Compound  Case  Method  Remark  Ω_cell × rms hole–dopant matrix element M_kk′ for k and k′ 0.48 Å⁻¹ apart at 0.18 eV from the band edge [eV Å³]
Na-substituted CdTe (F-43m, 3.12% Na occupancy on the Cd site, 4.5×10²⁰ cm⁻³)  neutral dopants in a periodic supercell, lattice constants fixed at the undoped r2SCAN+rVV10 values, without SOC  HSE06 on r2SCAN geometries  not checked against measurements  42